| crystal | system | functional | remark | W 4f7/2 core-level binding energy relative to E<sub>F</sub> (calibrated against one experimental peak) [eV] | W 4f7/2 binding energy shift relative to the substrate peak [eV] |
|---|---|---|---|---|---|
| adsorbate-free W(110) | surface W atom (bonded to 10 W, and to O of the adsorbate; 0.1 Å above the adsorbate-free surface's top heavy atom; one of 2 alike) beside the adsorbed product of the step MoO2Cl* → MoO2* + Cl* (earlier: MoO2Cl2 dissociates at its bond to Cl), θ = 0.88 nm⁻² | RPBE ΔSCF on r²SCAN+rVV10 geometries | its lab check passed, but had no case like this; the product may have lower forms | 31.41 | 0.02 |